Computed values

Crystal  Symmetry  Case  Method  B0 [GPa]
magnesium manganese oxide Mg₃MnO₄  Pmmm  -  rigid-ion Morse (force field)  156
Na2NiH4  I4/mmm  -  PET-OMat-S (machine-learned potential)  40
gold mercury gallium telluride AuHg₂GaTe₄  I4̄2m  -  PET-OMat-S (machine-learned potential)  37
Cs2La2SSe3  P3m1  -  SevenNet-l3i5 (machine-learned potential)  29
Y₂S₂Se  Immm  -  DFT (PBEsol)  54
K₂GeCl₆  I4/m  -  DFT (r2SCAN)  17
Pb₃SSe₂  C2/m  ordered, space group C2/m  PET-OMAD-S (machine-learned potential)  49
BaSnCl4  P4/mmm  -  DFT (r2SCAN)  37
La5As4P  I4/mmm  -  PET-OMat-S (machine-learned potential)  64
strontium gold copper phosphide Sr₂AuCuP₂  P6̄m2  constrained to the Sr₂NiCuP₂ lattice  PET-OMat-S (machine-learned potential)  97
InAl3PAs3  P3m1  -  DFT (PBEsol)  70
tin hafnium oxide Sn₃HfO₈  C222  -  DFT (PBEsol)  162